Simulation summary

LiBiS2 (No. 166), under biaxial strain of -0.75% in the (0001) plane
functional: PBEsol
static dielectric constant ε_0: 62.2